Simulation summary

Q: What does GGA-PBEsol give for monoclinic Li3CeBiAs (space group C2/m, No. 12)?
A: The ρ_calc is 6.079 g/cm3, the mean nearest-neighbour distance is 2.712 Å, the cell parameter a is 16.10 Å, the cell length b is 4.416 Å, the c is 7.739 Å and the β (conventional cell) is 118.0 °.

Q: What does r²SCAN give for orthorhombic Lu5ScZn5Si (space group Cmm2, No. 35)?
A: The ρ_calc is 8.739 g/cm3, the mean nearest-neighbour distance is 2.922 Å, the cell parameter a is 4.846 Å, the cell length b is 14.61 Å, the c is 6.843 Å and the average nearest-neighbor distance around Sc (CN = 8) is 2.971 Å.

Q: What does r²SCAN give for monoclinic Sc6IrRh3Cu2 (space group Cm, No. 8)?
A: The ρ_calc is 7.396 g/cm3, the mean nearest-neighbour distance is 2.783 Å, the cell parameter a is 9.186 Å, the cell length b is 6.364 Å, the c is 7.272 Å and the β (conventional cell) is 108.5 °.

Q: What does GGA-PBEsol give for orthorhombic PbAl2SnO6 (space group Amm2, No. 38)?
A: The ρ_calc is 7.008 g/cm3, the mean nearest-neighbour distance is 1.917 Å, the cell parameter a is 3.439 Å, the cell length b is 7.396 Å and the average nearest-neighbor distance around Al (CN = 5) is 1.860 Å.